Computed values

crystal; space group; case; theory; result
Mg4Se3S; Pm-3m; +2.4% shear strain between [001] and [110]; GLLB-SC; theoretical minimum direct band gap 3.934 eV
NbSnSe4; -; sheet; PBE; density of states within about 0.2 eV of the Fermi energy 0.435 states/eV per atom
Bi2Te3; R-3m; +2.4% biaxial strain in the (0001) plane; PBE+D3(BJ); out-of-plane strain normal to (0001) -2.666 %
BaSrHf2O6; P4/mmm; +1.5% biaxial strain in the (001) plane; LDA; theoretical band gap 3.4 eV